First-principles data

otherwise H-covered Si(110), reaction GeH4(g) → GeH3* + H* (dissociative adsorption) at two bonded surface atoms (bare Si and bare Si), 1.25 nm² cell; transition-state theory on RPBE//r²SCAN+rVV10 (remark: r2SCAN+rVV10 missed its lab check on barriers); log₁₀ of the rate of crossing the barrier from the gas, per free site, in s⁻¹, at p = 1 Torr and T = 400 °C: -1.6; log₁₀ of the rate of crossing the barrier from the gas, per free site, in s⁻¹, at p = 1 Torr and T = 600 °C: -0.6; log₁₀ of the rate of crossing the barrier from the gas, per free site, in s⁻¹, at p = 1 Torr and T = 800 °C: 0.1; log₁₀ of the rate of crossing the barrier from the gas, per free site, in s⁻¹, at p = 1 Torr and T = 1000 °C: 0.7
F-terminated α-cristobalite SiO$_2$(101) (4.9 F nm⁻²), etch step (*O)3SiF + CHF3(g) → (*O)2SiF2 + *OCHF2 (CHF3 breaking the Si-O back bond), 1.63 nm² cell; transition-state theory on rev-vdW-DF2//r²SCAN+rVV10 (remark: r2SCAN+rVV10 missed its lab check on barriers); base-10 logarithm of the reaction rate in s⁻¹ per unoccupied site, starting from the gaseous reactant at 1 Torr and 25 °C: -40.3; base-10 logarithm of the reaction rate in s⁻¹ per unoccupied site, starting from the gaseous reactant at 1 Torr and 250 °C: -22.2; base-10 logarithm of the reaction rate in s⁻¹ per unoccupied site, starting from the gaseous reactant at 1 Torr and 600 °C: -12.3; log10 of the forward rate constant (s⁻¹) at 25 °C, starting from the adsorbed reactant: -33.0; log10 of the forward rate constant (s⁻¹) at 250 °C, starting from the adsorbed reactant: -13.8